First-principles data

## CoPdNi4 (space group No. 12), +3% uniaxial strain along [100]
GGA-PBEsol results
volume: 11 Å³ per atom